DFT results

## LaYAgAl (P4mm), Pb substituting for Al, 1 in 8
hybrid DFT (HSE06) results
electronic density of states near the Fermi level (within about 0.4 eV): 0.533 states/eV per atom

## Rh₄ZnGe₂ (#123)
hybrid DFT (HSE06) results
electronic density of states near the Fermi level (within about 0.4 eV): 0.277 states/eV per atom

## YAlO₃ (#167), neutral Al vacancy defect, 40-atom host supercell
DD-r2SCANH results
calculated maximum bandgap in the neighbourhood of the Fermi energy: 5.439 eV
calculated energy gap between occupied and unoccupied states: 1.421 eV
net spin magnetisation per cell: 3 μ_B
largest atomic spin magnetic moment: 0.393 μ_B

## NbMo₅Pt₂ (#115), neutral Nb vacancy defect, 32-atom supercell, elemental reference states
hybrid DFT (HSE06) results
remark: doubtful: it includes the strain energy of another functional's geometry
E_f: 3.28 eV

## (001) WCr surface (#74), 8.5 Å thick
DFT-LDA results
calculated band gap: 0.00 eV

## CaNi₄Ge₆ (#121)
DFT (r2SCAN) results
electronic density of states near the Fermi level (within about 0.4 eV): 0.417 states/eV per atom

## (001) PtNiSi surface (#129), 12.0 Å thick
r2SCAN+rVV10 results
electronic density of states near the Fermi level (within about 0.2 eV): 0.237 states/eV per atom

## GaAl₂P₂As (#119)
GFN1-xTB (tight binding) results
bulk modulus: 68 GPa